Calculated properties

With LDA, we obtain for Ruddlesden-Popper Sr5Ti4O13 with 2 La for Sr and 2 Sc for Ti in 2 formula units (lowest arrangement found, stress-free, space group P-1, the ideal Ruddlesden-Popper cell's axes a ≤ b, single domain at 0 K and fixed strain) (remark: the same calculation in r2SCAN+rVV10 missed its lab check) a permittivity between fields of ±1 MV/cm (along a) of 86.0, a polarization induced by 1 MV/cm (along a) of 7.53 μC/cm² and an energy density stored at 1 MV/cm (along a) of 3.50 J/cm³. With r2SCAN+rVV10 with PBEsol's Born charges and ε∞, we obtain for BaZrO3 in the perovskite structure with 1 Zn and 2 La substituting for Zr and Ba, respectively, per 8 f.u. (lowest arrangement found, stress-free, space group P1, pseudocubic axes a ≤ b ≤ c, single domain at 0 K and fixed strain) (remark: not checked against measurements; the cell is polar, so this may be a frozen ferroelectric's response) a permittivity between fields of ±1 MV/cm (along b) of 47.7, a polarization induced by 1 MV/cm (along b, in the stiffer sense) of 3.89 μC/cm², an energy density stored at 1 MV/cm (along b, in the stiffer sense) of 1.92 J/cm³, a polarization induced by 1 MV/cm (along b, in the softer sense) of 4.38 μC/cm² and an energy density stored at 1 MV/cm (along b, in the softer sense) of 2.23 J/cm³. With r2SCAN+rVV10 with PBEsol's Born charges and ε∞, we obtain for Ruddlesden-Popper Sr5Ti4O13 with 4 Ca for Sr in 2 formula units (lowest arrangement found, stress-free, space group C2221, the ideal Ruddlesden-Popper cell's axes a ≤ b, single domain at 0 K and fixed strain) (remark: this method missed its lab check) a permittivity between fields of ±1 MV/cm (along b) of 147, a polarization induced by 1 MV/cm (along b) of 12.92 μC/cm² and an energy density stored at 1 MV/cm (along b) of 5.17 J/cm³. Calculations on perovskite BaZrO3 with 2 Hf for Zr in 8 formula units (one quasi-random cell, stress-free, space group Cmcm, pseudocubic axes a ≤ b ≤ c, single domain at 0 K and fixed strain) with GGA-PBEsol (remark: not checked against measurements; its symmetry isn't settled) yield a permittivity between fields of ±1 MV/cm (along a) of 52.0, a polarization induced by 1 MV/cm (along a) of 4.51 μC/cm² and an energy density stored at 1 MV/cm (along a) of 2.25 J/cm³. Calculations on perovskite BaTiO3 with 1 Sc for Ti and 1 Nb for Ti in 8 formula units (lowest arrangement found, stress-free, space group Cm, pseudocubic axes a ≤ b ≤ c, single domain at 0 K and fixed strain) with GGA-PBEsol (remark: the same calculation in r2SCAN+rVV10 missed its lab check; seems to include a switch that may be irreversible; the cell is polar, so this may be a frozen ferroelectric's response) yield a permittivity between fields of ±1 MV/cm (along b) of 146, a polarization induced by 1 MV/cm (along b, in the stiffer sense) of 5.31 μC/cm², an energy density stored at 1 MV/cm (along b, in the stiffer sense) of 2.42 J/cm³, a polarization induced by 1 MV/cm (along b, in the softer sense) of 20.35 μC/cm² and an energy density stored at 1 MV/cm (along b, in the softer sense) of 7.31 J/cm³. With GGA-PBEsol, we obtain for potassium-substituted perovskite BaTiO3 with 1 O vacancy, 2 K for Ba per 8 formula units (lowest arrangement found, stress-free, space group Cm, pseudocubic axes a ≤ b ≤ c, single domain at 0 K and fixed strain) (remark: the same calculation in r2SCAN+rVV10 missed its lab check; the field probably drives it into or near another form; the cell is polar, so this may be a frozen ferroelectric's response) a permittivity between fields of ±1 MV/cm (along b) of 139, a polarization induced by 1 MV/cm (along b, in the stiffer sense) of 4.07 μC/cm², an energy density stored at 1 MV/cm (along b, in the stiffer sense) of 1.93 J/cm³, a polarization induced by 1 MV/cm (along b, in the softer sense) of 20.34 μC/cm² and an energy density stored at 1 MV/cm (along b, in the softer sense) of 14.84 J/cm³. Calculations on perovskite BaZrO3 with 1 Y for Zr and 1 Ta for Zr in 8 formula units (lowest arrangement found, stress-free, space group P4/m, pseudocubic axes a ≤ b ≤ c, single domain at 0 K and fixed strain) with r2SCAN+rVV10 with PBEsol's Born charges and ε∞ (remark: not checked against measurements) yield a permittivity between fields of ±1 MV/cm (along b) of 60.9, a polarization induced by 1 MV/cm (along b) of 5.30 μC/cm² and an energy density stored at 1 MV/cm (along b) of 2.58 J/cm³. Calculations on Ruddlesden-Popper Sr5Ti4O13 with 2 Al for Ti and 1 O vacancy in 2 formula units (lowest arrangement found, stress-free, space group C2, the ideal Ruddlesden-Popper cell's axes a ≤ b, single domain at 0 K and fixed strain) with r2SCAN+rVV10 with PBEsol's Born charges and ε∞ (remark: this method missed its lab check; the cell is polar, so this may be a frozen ferroelectric's response) yield a permittivity between fields of ±1 MV/cm (along b) of 73.8, a polarization induced by 1 MV/cm (along b) of 6.45 μC/cm² and an energy density stored at 1 MV/cm (along b) of 2.94 J/cm³. Calculations on perovskite SrTiO3 with 1 In for Ti and 1 Nb for Ti in 8 formula units (lowest arrangement found, stress-free, space group P1, pseudocubic axes a ≤ b ≤ c, single domain at 0 K and fixed strain) with r2SCAN+rVV10 with PBEsol's Born charges and ε∞ (remark: this method missed its lab check; seems to include a switch that may be irreversible; the cell is polar, so this may be a frozen ferroelectric's response; omits the quantum motion that keeps real SrTiO3 non-polar) yield a permittivity between fields of ±1 MV/cm (along a) of 192, a polarization induced by 1 MV/cm (along a, in the stiffer sense) of 8.60 μC/cm², an energy density stored at 1 MV/cm (along a, in the stiffer sense) of 3.52 J/cm³, a polarization induced by 1 MV/cm (along a, in the softer sense) of 25.17 μC/cm² and an energy density stored at 1 MV/cm (along a, in the softer sense) of 3.75 J/cm³. With r2SCAN+rVV10 with PBEsol's Born charges and ε∞, we obtain for perovskite KTaO3 with 4 Nb for Ta in 8 formula units (one quasi-random cell, stress-free, space group Cc, pseudocubic axes a ≤ b ≤ c, single domain at 0 K and fixed strain) (remark: this method missed its lab check; seems to include a switch that may be irreversible; the cell is polar, so this may be a frozen ferroelectric's response; the soft mode is very sensitive to the pseudopotentials) a permittivity between fields of ±1 MV/cm (along a) of 229, a polarization induced by 1 MV/cm (along a, in the stiffer sense) of 6.28 μC/cm², an energy density stored at 1 MV/cm (along a, in the stiffer sense) of 2.78 J/cm³, a polarization induced by 1 MV/cm (along a, in the softer sense) of 34.07 μC/cm² and an energy density stored at 1 MV/cm (along a, in the softer sense) of 3.03 J/cm³. With LDA, we obtain for a periodic (101) heterostructure of rutile-structured TiO2 and ZrO2 (2 and 2 cation planes in turn, stress-free, space group P21/c, the ideal rutile cell's axes, single domain at 0 K and fixed strain) (remark: the same calculation in r2SCAN+rVV10 missed its lab check; undoped rutile TiO2 comes out much too soft) a permittivity between fields of ±1 MV/cm (normal to the layers) of 58.2, a polarization induced by 1 MV/cm (normal to the layers) of 5.06 μC/cm² and an energy density stored at 1 MV/cm (normal to the layers) of 2.53 J/cm³. With GGA-PBEsol, we obtain for Ruddlesden-Popper Ca4Ti3O10 ((001) film at 0% biaxial strain, space group P21/c, the ideal Ruddlesden-Popper cell's axes a ≤ b, single domain at 0 K and fixed strain) (remark: the same calculation in r2SCAN+rVV10 missed its lab check; the Ruddlesden-Popper cell can't hold tilts that may lower it) a permittivity between fields of ±1 MV/cm (normal to the film) of 35.2, a polarization induced by 1 MV/cm (normal to the film) of 3.03 μC/cm² and an energy density stored at 1 MV/cm (normal to the film) of 1.51 J/cm³. Calculations on rutile TiO2 with 2 Ti replaced by In and 1 by W in a supercell of 16 formula units (lowest arrangement found, stress-free, space group P1, the ideal rutile cell's axes a ≤ b, single domain at 0 K and fixed strain) with LDA (remark: the same calculation in r2SCAN+rVV10 missed its lab check; the rutile cell can't hold a distortion that may lower it; undoped rutile TiO2 comes out much too soft) yield a permittivity between fields of ±1 MV/cm (along c) of 195, a polarization induced by 1 MV/cm (along c, in the stiffer sense) of 16.10 μC/cm², an energy density stored at 1 MV/cm (along c, in the stiffer sense) of 7.74 J/cm³, a polarization induced by 1 MV/cm (along c, in the softer sense) of 18.25 μC/cm² and an energy density stored at 1 MV/cm (along c, in the softer sense) of 9.08 J/cm³.